DFT (r2SCAN) run on Sc3Rh4Ga2 (P-3m1) finished: ε2 at 0.5 eV excluding the intraband (Drude) term = 24, ε2 at 0.75 eV excluding the intraband (Drude) term = 24, ε2 at 1 eV excluding the intraband (Drude) term = 38, ε2 at 1.25 eV excluding the intraband (Drude) term = 33, ε2 at 1.5 eV excluding the intraband (Drude) term = 24, ε2 at 2 eV excluding the intraband (Drude) term = 22
DFT (r2SCAN) run on ZrPdAl2 (Cmcm) finished: CIELAB lightness L* = 78, CIE a* = 1, CIELAB b* = 5, C* = 5
DFT (r2SCAN) run on NpCo2 (R3m) finished: ε2 at 3 eV excluding the intraband (Drude) term = 26, ε2 at 5 eV excluding the intraband (Drude) term = 11
r2SCAN+rVV10 shifted to the HSE06 gap run on CsAgMgBr4 (P21/m) finished: direct absorption edge (α = 1 μm⁻¹) = 4.66 eV, theoretical optical absorption onset relative to Eg = 0.69 eV, direct absorption edge (α = 10 μm⁻¹) = 5.54 eV, linear absorption coefficient (direct transitions, 589 nm) = 0.00 per μm, maximum theoretical PV efficiency for a 0.5-micrometer-thick absorber (direct absorption only) = 0.0 %
DFT (r2SCAN) run on Sc5Mg2Rh2Ga (P4/mbm) finished: hyperbolic window width = 0.00 eV, average interband ε₂ between 800 and 2500 nm = 37
r2SCAN+rVV10 shifted to the HSE06 gap run on C18H11F (P21) finished: RI at 589 nm (vibration direction 17° from a) = 1.68, RI at 589 nm (along b) = 2.18, refractive index at 589 nm at 26° to the c axis = 3.43
DFT (r2SCAN) run on HfCoIrZn (F-43m) finished: shear modulus G = 64.1 GPa, Young's modulus E = 172 GPa, Poisson coefficient = 0.34, volumetric mass density = 14 g/cm³, bulk modulus of elasticity = 180 GPa, universal anisotropy = 1.2
DFT (r2SCAN) run on Mg3NiAl3Ge2 (P-62m) finished: plasma frequency ωp = 4.30 eV, rms Fermi velocity ⟨v_F²⟩^(1/2) = 8.34 ×10⁵ m/s, ρ·λ = 23.5 ×10⁻¹⁶ Ω m², minimum plasma energy ħω_p = 3.53 eV, highest plasma frequency ωp in any direction = 5.51 eV, figure of merit ρλ along the optimal transport axis = 15.5 ×10⁻¹⁶ Ω m²